DFT results

According to r²SCAN on r²SCAN+rVV10 geometries, a freestanding (001)-oriented HfO2 thin film 6 cation layers thick, cut from the ferroelectric orthorhombic Pca2_1 phase (polar axis ∥ c, H2O adsorbed on both sides (2 per side per 26 Å² cell), the positive side losing 1 H⁺ per cell to the negative side) (remark: not checked against measurements) has an E_surf (mean of both faces, relative to the crystal and free H2O at 0 K) of -0.23 J/m², a relative energy (references: bulk monoclinic P21/c and free H2O, 0 K) of 0.2 meV per cation and a parent bulk phase energy with the monoclinic (P21/c) bulk set to zero of 61.7 meV per cation.